Simulation summary

[LDA] Ni2CuAl3(110) slab [P4/mmm], film thickness 8.2 Å (remark: doubtful: it includes the strain energy of another functional's geometry): surface energy σ = 1.8 J/m2
[PBEsol] Cd4HgS3Te2(010) slab [Cm], film thickness 6.5 Å: surface energy σ = 0.3 J/m2
[PET-OMat-S+D3(BJ) (machine-learned potential)] RbKAuAs(110) slab [Ama2], film thickness 7.3 Å: surface energy σ = 0.6 J/m2
[PET-MAD-S 1.6 (machine-learned potential)] Y3AlSe2(001) slab [Immm], film thickness 19.0 Å: surface energy σ = 1.0 J/m2
[PBEsol] Mn3Ga(10-10) slab [P6_3/mmc], film thickness 4.4 Å (remark: not the ground state; doubtful): surface energy σ = 1.6 J/m2
[PBEsol] Ba2CaNbO6 [C2/m], (010) surface, 5.9 Å film: surface energy σ = 0.9 J/m2
[PBEsol] MnPd3Ga2 [P4/mmm], (110) surface, 4.4 Å film: surface energy σ = 1.2 J/m2
[MACE-MPA-0 (machine-learned potential)] LaRuCoB2(100) slab [I-4m2], film thickness 5.6 Å: surface energy σ = 1.9 J/m2